Computed values

## CuGaSeTe in I2_12_12_1, No. 24, biaxially strained by +2% in the (001) plane
DFT-LDA results
volume per atom: 24 Å^3/atom

## ordered CrSe0.5Te0.5 in P4mm, No. 99
DFT-LDA results
volume per atom: 19 Å^3/atom